Q: What does rev-vdW-DF2 give for Ti(CH₃)Cl₃ on Si-terminated C54 TiSi₂(111) with 17.6 preadsorbed H atoms per nm² (1.36 nm² cell) (remark: the surface itself rearranges; the layer rearranges into a higher form than its reference, and a lower one may exist; it may split as it lands; the layer has a lower arrangement that the search missed; the search may have missed a lower arrangement of the layer; may include a further rebuilding of the surface)?
A: The net adsorbate charge (Bader partitioning of the electron density) is -0.89 e, the work function shift upon adsorption is 0.12 eV and the highest harmonic wavenumber of the adsorbate is 3033 cm-1.

Task: estimate the rev-vdW-DF2 result for Si3H8 adsorbed on Ru/Si-terminated CsCl-type RuSi(110) precovered with 6.2 CO per nm² (0.97 nm² cell) (remark: it may split as it lands).
Answer: net adsorbate charge (Bader partitioning of the electron density) 0.16 e, work function shift upon adsorption -0.60 eV and highest harmonic wavenumber of the adsorbate 2189 cm-1

Q: What does r²SCAN+rVV10 give for adsorbed SiI₄ on a bare monoclinic HfO₂ (-111) surface (coverage 0.76 per nm², intact) (remark: at best metastable, as a reacted form is lower in r2SCAN+rVV10)?
A: The Bader net charge on the adsorbed molecule or its fragments is 0.07 e and the vacuum-level change caused by the adsorbate is -0.38 eV.

Task: estimate the rev-vdW-DF2 result for Mo(cyclo[CCHCHCHCHCH]) adsorbed on Si-terminated Mo3Si(110) precovered with 17.7 Si per nm² (1.35 nm² cell) (remark: the surface itself rearranges; the layer rearranges into a lower form than its reference; the search may have missed a lower arrangement of the layer).
Answer: net adsorbate charge (Bader partitioning of the electron density) -0.40 e, work function shift upon adsorption -0.81 eV and highest harmonic wavenumber of the adsorbate 3116 cm-1

Task: estimate the rev-vdW-DF2 result for OH on I/Mo(110) at an I precoverage of 5.3 atoms/nm² (1.12 nm² cell) (remark: the layer rearranges into a higher form than its reference, and a lower one may exist).
Answer: net adsorbate charge (Bader partitioning of the electron density) -0.63 e, work function shift upon adsorption -0.18 eV and highest harmonic wavenumber of the adsorbate 3596 cm-1

Q: What does rev-vdW-DF2 give for CH3 adsorbed on Al-terminated θ-CuAl2(001) precovered with 2.2 dmap per nm² (1.83 nm² cell, dmap: 1-dimethylamino-2-propoxide) (remark: the surface itself rearranges)?
A: The net adsorbate charge (Bader partitioning of the electron density) is -0.76 e, the work function shift upon adsorption is 0.10 eV and the highest harmonic wavenumber of the adsorbate is 3017 cm-1.

Q: What does rev-vdW-DF2 give for Ir(MeCp) adsorbed on Ir(111) precovered with 3.7 N per nm² (1.61 nm² cell)?
A: The net adsorbate charge (Bader partitioning of the electron density) is 0.67 e, the work function shift upon adsorption is -1.23 eV and the highest harmonic wavenumber of the adsorbate is 3154 cm-1.

Q: What does rev-vdW-DF2 give for CH2 adsorbed on Si-terminated NiSi2(111) precovered with 3.5 CH3 per nm² (1.15 nm² cell)?
A: The net adsorbate charge (Bader partitioning of the electron density) is -0.90 e, the work function shift upon adsorption is -0.06 eV and the highest harmonic wavenumber of the adsorbate is 3053 cm-1.

Q: What does rev-vdW-DF2 give for RhF6 adsorbed on Rh(111) precovered with 11.9 Al per nm² (1.01 nm² cell) (remark: it may split as it lands; the search may have missed a lower arrangement of the layer)?
A: The net adsorbate charge (Bader partitioning of the electron density) is -2.67 e, the work function shift upon adsorption is 2.29 eV and the highest harmonic wavenumber of the adsorbate is 614 cm-1.

Task: estimate the r²SCAN+rVV10 result for acetylacetone (enol) adsorbed on GaN(10-10), with one NH2 on each top Ga and one H on each top N (coverage 1.01 per nm², intact) (remark: at best metastable, as a reacted form is lower in r2SCAN+rVV10).
Answer: Bader net charge on the adsorbed molecule or its fragments -0.03 e and vacuum-level change caused by the adsorbate -0.65 eV

Q: What does rev-vdW-DF2 give for AlCl₃ adsorbed on the Cl-precovered (6.6 nm⁻²), Al/Co-terminated CoAl(110) surface (0.91 nm² cell) (remark: the layer rearranges into a higher form than its reference, and a lower one may exist; an adsorbed state may be short-lived)?
A: The net adsorbate charge (Bader partitioning of the electron density) is -0.29 e, the work function shift upon adsorption is 0.54 eV and the highest harmonic wavenumber of the adsorbate is 493 cm-1.

Task: estimate the rev-vdW-DF2 result for O3 adsorbed on Ru(10-15) precovered with 1.8 acac per nm² (1.69 nm² cell, acac: acetylacetonate) (remark: the program warned about an electronic state; includes a transfer of charge that depends on the cell, and is probably overstated; an adsorbed state may be short-lived; only a state on top of the layer, and a chemisorbed one may have been missed; it may split as it lands).
Answer: net adsorbate charge (Bader partitioning of the electron density) -0.45 e, work function shift upon adsorption 0.95 eV and highest harmonic wavenumber of the adsorbate 1049 cm-1

Q: What does rev-vdW-DF2 give for SiH₃SiH₂ on the Ni-terminated (100) surface of δ-Ni₂Si (axes b < a < c) bearing 5.7 CO species per nm² (1.05 nm² cell) (remark: the layer rearranges into a higher form than its reference, and a lower one may exist)?
A: The net adsorbate charge (Bader partitioning of the electron density) is 0.49 e, the work function shift upon adsorption is -0.12 eV and the highest harmonic wavenumber of the adsorbate is 2162 cm-1.

Task: estimate the rev-vdW-DF2 result for RhCl(CO)2 adsorbed on Si-terminated MnP-type RhSi(011) (axes b < a < c) precovered with 12.6 H per nm² (1.58 nm² cell) (remark: the layer rearranges into a higher form than its reference, and a lower one may exist; it may split as it lands).
Answer: net adsorbate charge (Bader partitioning of the electron density) -0.81 e, work function shift upon adsorption -0.03 eV and highest harmonic wavenumber of the adsorbate 2037 cm-1

Q: What does rev-vdW-DF2 give for Rh(CO) adsorbed on Al/Rh-terminated RhAl(110) precovered with 5.9 Al(CH3) per nm² (1.01 nm² cell)?
A: The net adsorbate charge (Bader partitioning of the electron density) is -2.36 e, the work function shift upon adsorption is 0.73 eV and the highest harmonic wavenumber of the adsorbate is 1960 cm-1.

Task: estimate the r²SCAN+rVV10 result for the CH₄/anatase TiO₂(001) adsorption system with a bare substrate (coverage 0.78 per nm², intact) (remark: the real surface's reconstruction is left out; the surface is metastable, as it has a lower form).
Answer: Bader net charge on the adsorbed molecule or its fragments -0.01 e and vacuum-level change caused by the adsorbate -0.06 eV